DFT results

Compound; Symmetry; Case; Method; Remark; Result
Si; Fd-3m, no. 227; H interstitial at the Lomer dislocation, Burgers vector 1/2⟨110⟩, line along ⟨110⟩, glide plane (001), core structure: 5/7 ring, one defect per 15.4 Å of line; r2SCAN; "this method missed its lab check; the crystal between the cell's cores is strongly sheared"; "binding energy to the dislocation (positive if they attract, Fermi level 0.21 eV above the valence band) 0.66 eV; binding energy to the dislocation (positive if they attract, Fermi level 0.54 eV above the valence band) 0.99 eV"
SiC; P63mc, no. 186; Si interstitial at the Si-core 30° basal Shockley partial dislocation, 4H polytype, Burgers vector 1/3⟨1-100⟩, line along ⟨11-20⟩, glide plane (0001), core structure: glide set, with its core atoms paired along the line, one defect per 12.3 Å of line; HSE06 on r²SCAN geometries; the same calculation in r2SCAN missed its lab check in Si; "binding energy to the dislocation (positive if they attract, Fermi level at mid-gap, charge +1 at the core and +2 in the bulk) 2.00 eV; binding energy to the dislocation (positive if they attract, charge +2) 1.90 eV; binding energy to the dislocation (positive if they attract, charge 0) 3.14 eV"
GaAs; F-43m, no. 216; substitutional Si on the Ga site at the Ga-core 30° Shockley partial, Burgers vector 1/6⟨112⟩, line along ⟨110⟩, glide plane (111), core structure: glide set, with its core atoms paired along the line, one defect per 16.0 Å of line; HSE06 on r²SCAN geometries; "the same calculation in r2SCAN missed its lab check in Si; includes the potential of a charged line, which depends on the cell"; "binding energy to the dislocation (positive if they attract, Fermi level 0.42 eV above the valence band) 0.67 eV; binding energy to the dislocation (positive if they attract, Fermi level 1.27 eV above the valence band) 0.67 eV"
W; Im-3m, no. 229; Cu solute substituting for W at the 71° mixed dislocation with Burgers vector 1/2⟨111⟩, 1/2⟨111⟩(110) slip system, dislocation line along ⟨111⟩, one defect every 8.2 Å along the dislocation; RPBE on PBEsol geometries; the same calculation in r2SCAN missed its lab check; binding energy to the dislocation (positive if they attract) 1.16 eV
Ge; Fd-3m, no. 227; interstitial H at the perfect screw dislocation, Burgers vector 1/2⟨110⟩, line along ⟨110⟩, core structure: glide set, reconstructed with a double period, one defect per 16.1 Å of line; HSE06 on r²SCAN geometries; "the same calculation in r2SCAN missed its lab check in Si; an electronic state is unsure"; "binding energy to the dislocation (positive if they attract, Fermi level 48% of the way up the gap, charge 0 at the core and +1 in the bulk) 0.84 eV; binding energy to the dislocation (positive if they attract, charge +1) 0.75 eV; binding energy to the dislocation (positive if they attract, charge -1) 1.03 eV"
Ru; P63/mmc; Pt on Ru's site at the prismatic ⟨a⟩ edge dislocation, Burgers vector 1/3⟨11-20⟩, line along [0001], glide plane (1-100), one defect per 8.5 Å of line; PBEsol; the same calculation in r2SCAN missed its lab check in other metals; binding energy to the dislocation (positive if they attract) 0.51 eV
GaN; P63mc, no. 186; Ga-site Al at an a+c mixed threading dislocation (TMD), b = 1/3⟨11-23⟩, line direction [0001], slip plane (1-100), lowest-energy core found, one defect every 10.4 Å along the line; r2SCAN; "this method missed its lab check in Si; may not be converged with the cell's size; the clean core glided as it trapped holes"; "binding energy to the dislocation (positive if they attract, Fermi level 0.5 eV above the valence band) 0.12 eV; binding energy to the dislocation (positive if they attract, Fermi level 1.99 eV above the valence band) 0.12 eV"